With HSE06 ΔSCF, we obtain for a C atom (bonded to 1 H at 1.09 Å and 3 Si at 1.86 to 1.87 Å; bonded to the added H; 3.9 Å into the 4H-SiC from the interface at the Si face (0001) of 4H-SiC) at a Si vacancy with added 2 H (charge 0; 3.0 Å into the 4H-SiC from the interface at the Si face (0001) of 4H-SiC) in a stack of SiO2 on the {0001} faces of 4H-SiC (remark: atoms' shifts narrowly missed their lab check; one small model of the interface) a ΔE_B(C 1s) relative to the mean E_B inside the 4H-SiC without the defect of -0.03 eV.
With DD-r2SCAN, we obtain for a H interstitial defect neighboring a Sn atom occupying a Hf lattice site in monoclinic HfO2 (overall spin moment 0 μB when the defect charge is -1, 1 μB when it is -2, metastable arrangement when it is -1) (remark: one charge is never the lowest (negative U); the pair isn't bound at some charges; such values missed their lab check) an E(q = -1, R_eq of q = -2) − E(q = -1, R_eq of q = -1) of 1.51 eV, a dimensionless Huang–Rhys coupling constant S for the defect relaxing in charge state -1 from its charge -2 geometry of 31, an effective phonon frequency ħΩ for charge state -1 in the -1/-2 configuration coordinate diagram of 44 meV and an effective phonon frequency ħΩ for charge state -2 in the -1/-2 configuration coordinate diagram of 34 meV.